Computed values

[LDA] cubic carbon dioxide in Pa-3, no. 205, under uniaxial strain of +3% in the [110] direction, other dimensions fixed: hole mass (harmonic mean over directions) = 5.385 m_e
[LDA] orthorhombic chlorine in Cmce, no. 64 (remark: doubtful): hole mass (harmonic mean over directions) = 8.775 m_e
[mTASK] tetragonal BeMg3S4 in I-42m, no. 121, at the lattice parameters of BeCd3S4: hole mass (harmonic mean over directions) = 0.840 m_e
[LDA] BaSbAsO6 in P312 (remark: doubtful): hole mass (harmonic mean over directions) = 2.809 m_e